{"formula": "W2AlC", "sg": "#194", "xc": "PET-MAD-S 1.6 (machine-learned potential)", "elastic constant C44 [GPa]": 120.4, "Poisson's ratio (Hill average)": 0.283, "longitudinal speed of sound in a polycrystal [km/s]": 4.926, "transverse speed of sound in a polycrystal [km/s]": 2.709, "elastic Debye temperature [K]": 379.9}
{"formula": "Ta7VAu4", "sg": "#107", "xc": "hybrid DFT (HSE06)", "formation energy [eV/atom]": -0.13}
{"formula": "In2Ga3Al2P7", "sg": "#160", "xc": "DFT (r2SCAN)", "volume [Å³/atom]": 21.8}
{"formula": "HfCoAl5", "sg": "#123", "xc": "PET-OMat-S (machine-learned potential)", "lowest optical phonon at the zone centre (negative if imaginary) [cm⁻¹]": 143.2}
{"formula": "MgZn5O6", "sg": "C222", "xc": "DFT (PBEsol)", "hole mass (harmonic mean over directions) [m_e]": 0.523}
{"formula": "L12 TiAl3", "xc": "optB88-vdW", "density of states within about 0.2 eV of the Fermi level [states/eV per atom]": 0.613, "mean Fermi velocity [10⁵ m/s]": 4.899, "shear modulus (Hill average) [GPa]": 62.63, "Young's modulus (Hill average) [GPa]": 154.8, "elastic constant C11 [GPa]": 174.5, "elastic constant C12 [GPa]": 59.33, "experimental value": "TiAl3 (I4/mmm): Young's modulus 217 GPa; TiAl3 (tI8, I4/mmm): shear modulus 93 GPa (polycrystal, average of single-crystal constants)"}
{"formula": "NbCr2Se5S", "sg": "#8", "case": "+0.5% uniaxial strain along [010]", "xc": "rev-vdW-DF2", "lattice constant a [Å]": 13.18, "lattice constant b [Å]": 3.488, "lattice constant c [Å]": 8.234, "density [g/cm³]": 5.721, "mean distance to the nearest neighbour [Å]": 2.446, "shortest distance from Se to its first shell of neighbours [Å]": 2.465}
{"formula": "SiO2", "sg": "#40", "case": "at 8 GPa", "xc": "mBJ", "mean electron effective mass [m_e]": 0.60, "experimental value": "SiO2 (amorphous): electron mass 0.5 m_e (film, tunnelling effective mass, thermally grown thin oxide, Fowler-Nordheim tunnelling)"}
{"formula": "Co3CuSe4S4", "sg": "#12", "case": "+4.5% shear strain between [010] and [100]", "xc": "DFT (r2SCAN)", "theoretical band gap [eV]": 0.00}
{"formula": "ZnYGaSe2Te2", "sg": "#5", "xc": "hybrid DFT (HSE06)", "mean electron effective mass [m_e]": 0.46}
{"formula": "Ti2Mo8AlNi", "sg": "#2", "case": "at 9 GPa", "xc": "hybrid DFT (HSE06)", "theoretical band gap [eV]": 0.00}
{"formula": "L1₁-ordered PtCu", "case": "-0.5% uniaxial strain along [11-20]", "xc": "DFT (LDA)", "density of states within about 0.2 eV of the Fermi level [states/eV per atom]": 0.407, "mean Fermi velocity [10⁵ m/s]": 7.641, "energy relative to the unstrained cell [meV/atom]": 0.337, "uniaxial stress, positive in tension [GPa]": -1.515}
{"formula": "Ru4IrPdGe2", "sg": "#115", "xc": "DFT (PBEsol)", "density [g/cm³]": 12.84, "mean distance to the nearest neighbour [Å]": 2.671, "lattice constant a [Å]": 3.819, "lattice constant c [Å]": 7.518, "mean distance from the Ru site to its 12 nearest neighbours [Å]": 2.687}
{"formula": "Nb2FeIr3", "sg": "Cmmm", "xc": "DFT (r2SCAN)", "volume [Å³/atom]": 14.9}
{"formula": "Hg8S3Se4Te", "sg": "P4/mmm", "xc": "DFT (r2SCAN)", "density [g/cm³]": 9.445, "mean distance to the nearest neighbour [Å]": 2.729, "lattice constant a [Å]": 4.090, "lattice constant c [Å]": 22.54, "mean distance from the Hg site to its 6 nearest neighbours [Å]": 2.867}
{"formula": "Rh4NiCu", "sg": "P3m1", "xc": "PBEsol+DMFT", "theoretical band gap [eV]": 0.00}
{"formula": "HfSiSe", "sg": "#129", "xc": "DFT (PBEsol)", "lowest optical phonon at the zone centre (negative if imaginary) [cm⁻¹]": 96.59}
{"formula": "AgCu2O4", "sg": "#74", "case": "-1.5% biaxial strain in the (010) plane", "xc": "DFT (PBEsol)", "density of states within about 0.4 eV of the Fermi level [states/eV per atom]": 0.464, "energy relative to the unstrained cell [meV/atom]": 2.742, "mean in-plane stress, positive in tension [GPa]": -2.018}
{"formula": "InNi4Ga3", "sg": "#166", "xc": "r2SCAN+rVV10", "theoretical band gap [eV]": 0.00}
{"formula": "InAl2Sb3", "sg": "#44", "case": "+0.75% shear strain between [010] and [100]", "xc": "DFT (PBEsol)", "remark": "without LO-TO splitting", "highest zone-center phonon frequency [cm-1]": 307}
{"formula": "ScHf2Fe9", "sg": "#166", "xc": "DFT (PBEsol)", "lattice constant a [Å]": 4.793, "lattice constant c [Å]": 23.35, "density [g/cm³]": 9.702, "mean distance to the nearest neighbour [Å]": 2.469, "shortest distance from Hf to its first shell of neighbours [Å]": 2.748, "longest distance from Hf to its first shell of neighbours [Å]": 3.298}
{"formula": "Pr2ZnSi", "sg": "#123", "xc": "DFT (PBEsol)", "remark": "doubtful", "density of states within about 0.2 eV of the Fermi level [states/eV per atom]": 3.796}
{"formula": "C16H12N2O8PtS4", "sg": "P-1", "case": "at 8 GPa", "xc": "HISS+SOC", "theoretical band gap [eV]": 2.07}
{"formula": "LiTiRhSn", "sg": "F-43m", "xc": "DFT (r2SCAN)", "shear modulus (Hill average) [GPa]": 65.15, "Young's modulus (Hill average) [GPa]": 169.0, "elastic constant C11 [GPa]": 193.8, "elastic constant C12 [GPa]": 111.3, "elastic constant C44 [GPa]": 88.58}
{"formula": "NbMoCo10", "sg": "#149", "case": "at 1.5 GPa", "xc": "DFT (r2SCAN)", "density of states within about 0.4 eV of the Fermi level [states/eV per atom]": 1.029, "spin polarisation near the Fermi level [%]": -54.46, "largest spin moment on one atom [μB]": 1.635}
{"formula": "Cd2Sn3O8", "sg": "#12", "xc": "SevenNet-l3i5 (machine-learned potential)", "bulk modulus [GPa]": 100}
{"formula": "HfMoSi2C4", "sg": "#156", "xc": "mBEEF", "volume [Å³/atom]": 12.2}
{"formula": "Sc2C", "sg": "#164", "xc": "DFT (r2SCAN)", "lattice constant a [Å]": 3.329, "lattice constant c [Å]": 5.664, "density [g/cm³]": 3.113, "mean distance to the nearest neighbour [Å]": 2.284}
{"formula": "PdAuCu3", "sg": "#15", "case": "+4.5% shear strain between [010] and [100]", "xc": "DFT (LDA)", "density of states within about 0.2 eV of the Fermi level [states/eV per atom]": 0.303}
{"formula": "HfNbCSn", "sg": "#164", "xc": "DFT (r2SCAN)", "density of states within about 0.2 eV of the Fermi level [states/eV per atom]": 0.337}
{"formula": "InAl4As4Sb", "sg": "#160", "case": "+1% biaxial strain in the (0001) plane, other dimensions held", "xc": "SCAN", "hole mass (harmonic mean over directions) [m_e]": 0.239}
{"formula": "ZrS2", "sg": "#59", "xc": "DFT (PBEsol)", "formation energy [eV/atom]": -1.43, "experimental value": "ZrS2 (trigonal, P-3m1): formation enthalpy -569 kJ/mol"}